DFT results

CrNbC(100) slab (space group No. 129), 6.2 Å film by r²SCAN (remark: doubtful: it includes the strain energy of another functional's geometry) → surface energy σ 3.11 J/m²
β-Sn(001) slab, 12.1 Å film by MACE-MPA-0 (machine-learned potential) → surface energy σ 0.42 J/m² [observed: Sn (I41/amd): mean surface energy = 0.685 J/m² (in Sn vapour, wire stretching)]
ZrSiC2(10-10) slab (space group No. 186), 14.6 Å film by GGA-PBE (remark: doubtful: the cells may differ in a second way, such as a distortion that only some of them made, so their differences needn't come from the stated change) → surface energy σ 1.14 J/m²
ordered Cs0.2K0.8(010) slab (space group No. 12), 7.4 Å film by r²SCAN → surface energy σ 0.10 J/m²
ordered MoGe0.5Si1.5(010) slab (space group No. 38), 9.1 Å film by GGA-PBE (remark: doubtful: it includes the strain energy of another functional's geometry) → surface energy σ 1.98 J/m²
4H-Cu(0001) slab, 6.2 Å film by PET-OMAD-S (machine-learned potential) → surface energy σ 1.64 J/m² [observed: Cu (Fm-3m): mean surface energy = 1.725 J/m²]
Ca2N(11-20) slab (space group No. 166), 10.7 Å film by PET-OMAD-S (machine-learned potential) → surface energy σ 0.74 J/m²
NbSiAs(100) slab (space group No. 129), 6.9 Å film by r²SCAN+D3(BJ)-ATM → surface energy σ 2.24 J/m²
ZnTe(110) slab (space group No. 216), 8.7 Å film by GGA-PBEsol (remark: doubtful: it includes the strain energy of another functional's geometry) → surface energy σ 0.33 J/m² [observed: surface energy = 0.56 J/m² ((110) face, fracture energy, fracture experiments)]
Ga3Zr(100) slab (space group No. 139), 9.7 Å film by r²SCAN+rVV10 (remark: doubtful: it includes the strain energy of another functional's geometry) → surface energy σ 1.84 J/m²
beta-Mg2Si(111) slab, 18.3 Å film by RPBE (remark: doubtful: it includes the strain energy of another functional's geometry) → surface energy σ 0.54 J/m²
rock-salt NbC (space group Fm-3m), (110) surface, 11.0 Å film by PET-OMAD-S (machine-learned potential) → surface energy σ 3.19 J/m² [observed: NbC (Fm-3m): mean surface energy = 2.35 J/m²]
ordered In0.5Ga0.5N(11-20) slab (space group No. 160), 10.2 Å film by MACE-MPA-0+D3(BJ) (machine-learned potential) → surface energy σ 1.51 J/m²
MoWN(110) slab (space group No. 109), 7.5 Å film by LDA (remark: doubtful: it includes the strain energy of another functional's geometry) → surface energy σ 3.19 J/m²
ZrN(10-10) slab (space group No. 194), 10.9 Å film by MACE-MPA-0 (machine-learned potential) → surface energy σ 2.05 J/m²
HfO2(100) slab (space group No. 137), 8.8 Å film by GGA-PBE (remark: doubtful: it includes the strain energy of another functional's geometry) → surface energy σ 1.61 J/m²
PtTiSi2(100) slab (space group No. 31), 7.1 Å film by GGA-PBEsol → surface energy σ 1.91 J/m²
Ga2Al2PN3 (space group Fmm2), (110) surface, 4.8 Å film by GGA-PBE → surface energy σ 1.65 J/m²
Pt2Mo-type Ni2Mo(110) slab, 8.4 Å film by MACE-MPA-0 (machine-learned potential) → surface energy σ 2.31 J/m²
ZnCuS4(001) slab (space group No. 14), 8.9 Å film by GGA-PBEsol (remark: doubtful: it includes the strain energy of another functional's geometry) → surface energy σ 0.49 J/m²
GaSe (space group P63/mmc), (11-20) surface, 3.8 Å film by AM05 (remark: doubtful: it includes the strain energy of another functional's geometry) → surface energy σ 0.23 J/m²
AlCuCoTi(110) slab (space group No. 99), 9.9 Å film by PW91 (remark: doubtful: it includes the strain energy of another functional's geometry) → surface energy σ 1.58 J/m²
Nb2W3Mo2 (space group C2/m), (100) surface, 9.9 Å film by GGA-PBE (remark: doubtful: it includes the strain energy of another functional's geometry) → surface energy σ 3.23 J/m²
ordered In0.8Ga0.2P(11-20) slab (space group No. 160), 4.2 Å film by r²SCAN (remark: doubtful: it includes the strain energy of another functional's geometry) → surface energy σ 0.57 J/m²